formula; symmetry; system; method; remark; ionisation energy [eV]
SnGeHf2O6; -; free-standing 2D crystal; PBEsol+SOC; doubtful; 5.93
ordered In0.8Al0.2As(100) surface; I-4m2; d_slab = 4.3 Å; PBEsol; -; 5.15
RbO; Immm; (100) surface, 4.2 Å film; PBEsol; -; 1.88
PbFCl-type YOCl(100) surface; -; d_slab = 7.8 Å; PBE0@PBE; -; 7.66